Sr2SnO4 [P21/c], +1.6% uniaxial strain along [010], other dimensions held; r²SCAN; effective mass of electrons: 0.41 mₑ
Cd2HfZrN4 [P2/m, monoclinic]; HSE06 (remark: doubtful); effective mass of electrons: 0.76 mₑ
In3Al2P3As2 [R3m, rhombohedral], biaxial ε∥ = -1.2%, (0001) plane; PBEsol; effective mass of electrons: 0.07 mₑ
Zn8SeS3Te4 [C2, monoclinic]; r²SCAN; effective mass of electrons: 0.14 mₑ
2H-LiTaS2 [P6_3/mmc, hexagonal]; r²SCAN; effective mass of electrons: 0.50 mₑ
Na2SiN2 [C2/m, monoclinic]; r²SCAN; effective mass of electrons: 0.27 mₑ
SnGe3Se3Te [Pm, monoclinic], +1.12% shear, axes [010] and [100]; r2SCAN+rVV10; effective mass of electrons: 0.44 mₑ
Ba2Sb2O7 [C2/m, monoclinic], lattice parameters set to Ba2As2O7 values; PBEsol; effective mass of electrons: 0.47 mₑ